First-principles data

monoclinic SmBiAl<sub>2</sub>Mo<sub>2</sub>O<sub>12</sub> (P2<sub>1</sub>) was studied in r2SCAN+U (remark: 4f moments left out), where its net magnetic moment equals 0.0 μB per atom. orthorhombic Sc<sub>3</sub>P<sub>2</sub>S (Immm) was studied in r2SCAN, where its net magnetic moment equals 0.0 μB per atom.